Computed values

When a (0001)-oriented film of Fe7Ni2 (thickness ≈ 7 Å, indexed as {111} in the underlying cubic cell, Mn substituted for the outermost Fe) is calculated with GGA-PBEsol, the mean nearest-neighbor separation is 2.364 Å, the thickness excluding van der Waals radii is 6.578 Å and the first-neighbor distance from a substitutional site to the film's host atoms is 2.523 Å.
When the Ba2Au (100) surface [I4/mcm, #140] (3.9 Å slab) is calculated with r²SCAN, the mean nearest-neighbor separation is 3.117 Å, the z_max − z_min of the slab's atomic positions is 2.636 Å and the smallest interatomic separation is 3.117 Å.
We ran r²SCAN on the (100) surface of Y2Ag2Sn [P4/mbm] (15.2 Å film) and found that its mean nearest-neighbor separation is 2.901 Å, its z_max − z_min of the slab's atomic positions is 13.93 Å and its smallest interatomic separation is 2.764 Å.
When the InGaAlAs3 (11-20) surface [P3m1, #156] (4.1 Å slab) is calculated with HSE06, the mean nearest-neighbor separation is 2.430 Å, the z_max − z_min of the slab's atomic positions is 2.838 Å and the smallest interatomic separation is 2.389 Å.